Computed values

compound & symmetry & system & functional & remark & result & lab value \\
\hline
CrCu$_3$Te$_4$ & P$\bar{4}$3m & - & HSE06 & - & heat of formation -0.2 eV per atom & - \\
Pb$_2$BeS$_3$ & Immm & - & r2SCAN & - & atomic volume 22 Å³ per atom & - \\
1T-hafnium(IV) sulfide & - & -0.75% equibiaxial strain in (0001) & HSE06+D3(BJ) & - & computed lowest direct band-gap energy E$_{dir}$ 2.769 eV & - \\
HfAuAl & F$\bar{4}$3m & - & PBEsol & - & min. optical phonon freq. at Γ (imag. as negative) 163.4 1/cm; double refraction (n$_e$ − n$_o$) 0.000 & - \\
Mg$_2$Zn$_3$CdO$_6$ & P1 & - & PBEsol & - & average electron effective mass 0.20 m₀ & - \\
GdLiO$_2$ & R$\bar{3}$m & - & HSE12s & - & atomic volume 16 Å³ per atom & - \\
Mn2FeZn & P4/mmm & - & PBEsol & - & density of states N(E) averaged over approximately E$_F$ ± 0.2 eV 0.792 states/eV per atom; average Fermi velocity 2.568 10⁵ m/s; spin polarization near the Fermi level 31.89 %; G$_{VRH}$ 74.30 GPa; VRH-averaged elastic modulus E 196.8 GPa; elastic stiffness coefficient c$_{11}$ 317.6 GPa & - \\
TaVGe2Si2 & C2/m & - & PBEsol & without LO-TO splitting & top zone-centre optical mode 337 1/cm & - \\
K2LaBiS4 & P2/m & - & r2SCAN & - & atomic volume 28 Å³ per atom & - \\
NaMoTl2F6 & Fm-3m & - & SevenNet-0 (machine-learned potential) & without LO-TO splitting & top zone-centre optical mode 482 1/cm & - \\
SnSi$_5$ & P3m1 & +3% equibiaxial strain in (0001) & GFN1-xTB (tight binding) & - & atomic volume 24 Å³ per atom & - \\
ordered Cs$_{0.5}$Rb$_{0.5}$CdP & P4mm & - & r2SCAN & - & average electron effective mass 0.26 m₀ & - \\
ilmenite-type magnesium metagermanate & - & ε_[0001] = -3%, uniaxial & r2SCAN & - & min. optical phonon freq. at Γ (imag. as negative) 210.7 1/cm; mean high-frequency relative permittivity 3.395; polarization-averaged long-wavelength refractive index 1.843; double refraction (n$_e$ − n$_o$) -0.098 & unstrained MgGeO3 (phase not stated): refractive index 1.741 (at 589 nm, least principal value) \\
ordered HgSn$_{0.5}$Ge$_{0.5}$As$_2$ & I$\bar{4}$2m & - & r2SCAN & - & length of lattice vector a 5.927 Å; c-axis lattice parameter 12.29 Å; D$_{calc}$ 6.862 g/cm³; average distance from each atom to its closest neighbor 2.539 Å & - \\
ScAl$_2$F$_9$ & P$\bar{3}$m1 & - & LDA & doubtful: it includes the strain energy of another functional's geometry & ΔE$_{mix}$ vs. Pm$\bar{3}$m AlF$_3$ and Pm$\bar{3}$m ScF$_3$ 2.558 meV per atom & - \\
indium monobismuthide & I4/m & - & HSE06 & - & computed energy gap 0.0 eV & - \\
Fe5Ni3 & R32 & - & PBEsol & - & heat of formation 0.1 eV per atom & - \\
Na$_2$Ag$_3$Br$_5$ & C2/m & - & MACE-MPA-0 (machine-learned potential) & - & atomic volume 26 Å³ per atom & - \\
tungsten hemicarbide & I4/mcm & - & HSE12s & - & computed energy gap 0.0 eV & W2C (hexagonal): band gap 0 eV (a metal, no gap) \\
CsLuScF7 & Amm2 & - & TPSS & doubtful: it includes the strain energy of another functional's geometry & heat of formation -3.8 eV per atom & - \\
Na$_2$MgZrSe$_4$ & P2/m & - & PBEsol & - & heat of formation -1.3 eV per atom & - \\
TiMo$_2$Al & Ama2 & - & EAM (force field) & - & G$_{VRH}$ 71.45 GPa; VRH-averaged elastic modulus E 187.6 GPa; isotropic Poisson ratio (VRH) 0.313; polycrystalline longitudinal sound velocity 6.331 km/s; transverse acoustic velocity v$_T$ in polycrystalline form 3.303 km/s; θ$_D$ from the mean sound velocity 428.7 K & - \\
Na$_2$SrI$_4$ & C2/m & - & MS1 & - & computed energy gap 4.4 eV & - \\
ordered GaP$_{0.6}$As$_{0.2}$Sb$_{0.2}$ & R3m & - & PBEsol & - & heat of formation -0.3 eV per atom & - \\